LiNbO3-type zinc metagermanate [R3c]
functional: r2SCAN+D3(BJ)
calculated band gap: 2.37 eV

Zn<sub>2</sub>Au<sub>2</sub>Ca<sub>3</sub>Sb<sub>4</sub> [P-3m1]
functional: WC
calculated band gap: 0.00 eV